Calculated properties

According to DFT (LDA), Cl substituting for S (next to 3 W) in NbWS4 (P-6m2) (under +3% of biaxial strain in the (0001) plane, 25% Cl) has a density of states within about 0.4 eV of the Fermi level of 0.721 states/eV per atom. According to DFT-PBEsol, Ta₂S₅ (Pmmn) has an energy of formation of -0.68 eV per atom. According to DFT-PBEsol, a (111) thin film of elemental iron (about 7 Å thick, with nickel in place of the outermost iron) has a net moment of 2.16 μB per atom. At the DFT-r2SCAN level, the MnP-type palladium monosilicide (100) surface (Pnma) (11.1 Å thick film) shows a work function of 4.88 eV. According to DFT-PBEsol, the NiAs-type chromium(II) telluride (101̄0) surface (P6₃/mmc) (7.0 Å thick film) has a density of states within about 0.2 eV of the Fermi level of 0.470 states/eV per atom, a spin polarisation near the Fermi level of 25.74 % and a largest spin moment on one atom of 3.569 μB. At the HSE06@PBE level, Na₃HF₂ (C2/m) shows a calculated band gap of 5.34 eV. At the DFT-r2SCAN level, NaKTeO₃ (P3) shows a volume of 17.7 Å³ per atom. According to revPBE, the Si₂GeSn (010) surface (Cm) (10.3 Å thick film) has a work function of 4.16 eV. At the DFT-r2SCAN level, the (100) surface of HfWO4 (P-1) (15.0 Å film) (remark: doubtful: it includes the strain energy of another functional's geometry) shows a surface energy of 1.97 J/m². According to DFT-PBE, a neutral cadmium vacancy defect (site 6 of 6) in Cd₆SSe₅ (P3m1) (36-site supercell) (remark: doubtful) has a net spin moment of the cell of 0.300 μB and a largest spin moment on one atom of 0.021 μB. According to PBE+D4, the chalcopyrite copper indium selenide (110) surface (I4̄2d) (4.2 Å thick film) (remark: doubtful: it includes the strain energy of another functional's geometry) has a surface energy of 0.49 J/m². At the DFT-r2SCAN level, AlInB10As12 (Cm) (remark: doubtful: it includes the strain energy of another functional's geometry) shows an energy of mixing from AlB5As6 and InB5As6 in the Pm structure of 1.454 meV/atom.